Simulation summary

r2SCAN shifted to the HSE06 gap gives KH3Cl4 in R-3c a refractive index in the long-wavelength limit of 1.59, an optical dielectric constant of 2.54, an index of refraction n for 589 nm light of 1.61, a long-wavelength refractive-index anisotropy of 0.125, a birefringence Δn at 589 nm of 0.133 and an Abbe value of 49. r2SCAN+rVV10 shifted to the HSE06 gap gives MgAl2TeSe3 in P1 a refractive index in the long-wavelength limit of 2.35, an optical dielectric constant of 5.50, an index of refraction n for 589 nm light of 2.47, a long-wavelength refractive-index anisotropy of 0.024, a birefringence Δn at 589 nm of 0.034 and an Abbe value of 15. r2SCAN+rVV10 shifted to the HSE06 gap gives K2AlP2S7 in C2/m a refractive index in the long-wavelength limit of 2.12, an optical dielectric constant of 4.50, an index of refraction n for 589 nm light of 2.20, a long-wavelength refractive-index anisotropy of 0.183, a birefringence Δn at 589 nm of 0.213 and an Abbe value of 20. r2SCAN+rVV10 shifted to the HSE06 gap gives KMgSbTe3 in P21/m a refractive index in the long-wavelength limit of 3.06, an optical dielectric constant of 9.38, an index of refraction n for 589 nm light of 4.35, a long-wavelength refractive-index anisotropy of 0.525, a birefringence Δn at 589 nm of 2.127 and an E_onset (direct absorption, α = 1/μm) of 1.82 eV.